Calculated properties

[r2SCAN+rVV10] CsZn4Ga5Te3Se9 (P1): formation energy from the elements = -0.78 eV/atom
[r2SCANh] Cu8Cd15BeIn8S32 (P-4): crystallographic density Dx = 4.73 g/cm^3, energy above the convex hull of competing phases = 15 meV per atom
[PBEsol] Zr4BN (Imma): bulk modulus B0 = 127 GPa
[r2SCAN] potassium lead chloride (P2_1/c): net magnetic moment μ = 0.00 μB per atom
[r2SCAN] MgZnAs4 (P2221), (221) surface (remark: may be polar): surface formation energy = 0.63 J m-2
[r2SCAN] Sc3CoPt2 (Cmmm): atomic volume = 17.1 Å^3/atom
[r2SCAN] Ba6Ca2ZnSe3O18 (P-3m1), (0001) surface: surface formation energy = 0.85 J m-2
[r2SCAN] Cr3BO6 (Pnma): elastic shear modulus = 123 GPa, elastic modulus (E) = 310 GPa
[r2SCAN] Ba2Au2Ge (Cmcm): formation energy from the elements = -0.71 eV/atom
[r2SCAN] ScMgNi4 (F-43m): elastic shear modulus = 73 GPa, elastic modulus (E) = 189 GPa
[r2SCAN+rVV10] Ba5(BO3)3Br (Pnma): atomic volume = 16.7 Å^3/atom
[r2SCAN, without spin-orbit coupling, at 300 K] yttrium oxyorthogermanate (C2/c): conduction-band density of states effective mass = 0.48 mₑ, density of states effective mass of holes mdh = 7.24 mₑ
[r2SCAN] TaPd2 (Immm): bulk modulus B0 = 225 GPa
[r2SCAN] HfTi2TaNbC5 (Cm): elastic shear modulus = 213 GPa, elastic modulus (E) = 512 GPa
[r2SCAN] Ti2Ir2SnS (I-42d): formation energy from the elements = -0.75 eV/atom
[HSE06] CdTa2O6 (P-31m): net magnetic moment μ = 0.00 μB per atom
[r2SCAN+D4] erbium dichloride (P6_3/mmc): interlayer slip barrier per unit area = 0.74 meV Å⁻², barrier height for layer gliding (at the higher-barrier gap where there are two) = 0.74 meV Å⁻²
[r2SCAN+U] Ti4W6O25 (Cmmm): atomic volume = 12.9 Å^3/atom
[r2SCAN] δ-uranium(VI) oxide: r2SCAN high-frequency relative permittivity = 5.84
[r2SCAN] BaZrSb (P4/nmm): atomic volume = 34.0 Å^3/atom
[r2SCAN] ordered Cs0.875Li0.125Ge (Pa-3): crystallographic density Dx = 4.03 g/cm^3, atomisation energy per atom = 2.68 eV/atom
[HSE06] LiCaAs (Pnma): calculated E_gap = 1.79 eV
[r2SCAN] Tl2CdSiS4 (I-42m): atomic volume = 24.8 Å^3/atom
[r2SCAN] Ba5In3HfTa3O18 (P-1): formation energy from the elements = -3.00 eV/atom
[r2SCAN+rVV10] Sr20Ag33 (Immm): atomic volume = 27.4 Å^3/atom
[r2SCAN+rVV10] KNa2Mg2F7 (I4/mmm): atomic volume = 12.4 Å^3/atom
[r2SCAN] LaNiSb (P63/mmc), (11-24) surface, no spin: surface formation energy = 0.92 J m-2
[r2SCAN] Zr6N5 (C2/m), isolated Cu solute atom: ΔH_sol(Cu) = 1.67 eV, E_sol(Cu) at the solubility limit = 2.08 eV, change in supercell volume due to one Cu atom = 11.5 Å3, ΔH_sol(saturation) − ΔH_sol(elemental reference) = 0.41 eV
[r2SCAN+rVV10] potassium cadmium trichloride (Pnma): bulk modulus B0 = 27 GPa
[a learned potential, on a structure that the potential relaxed and DFT didn't] Nb16Si15C (Pmm2): equilibrium volume V0 from ML force field relaxation only (no DFT relaxation) = 15.10 Å^3/atom, ΔEf with both energy and relaxation from an ML potential instead of DFT = -0.544 eV/atom, ML-potential decomposition energy (negative if stable, structure relaxed by the potential and not by DFT) = 121 meV per atom
[r2SCAN] Sr3SbI3 (I4_132): bulk modulus B0 = 16 GPa
[r2SCAN+U+rVV10] potassium metavanadate (Pbcm), (120) face: surface formation energy = 0.39 J m-2